With r²SCAN, we obtain for PtRhNiAl3 [P4mm] a density of states within about 0.2 eV of the Fermi level of 0.340 states/eV per atom. With MACE-MPA-0 (machine-learned potential), we obtain for magnesium tantalum oxide (MgTa2O6) [No. 136] (under biaxial strain of -4.5% in the (001) plane) an energy relative to the unstrained cell of 51.74 meV/atom and a mean in-plane stress, positive in tension of -16.39 GPa. Calculations on lanthanum indium sulfide (LaInS2) [No. 166] (at 0.5 GPa) with MS2 yield a mean electron mass of 1.64 m_e. With PET-OMat-S (machine-learned potential), we obtain for TaWNiAl [F-43m] a volume of 15.1 Å³/atom.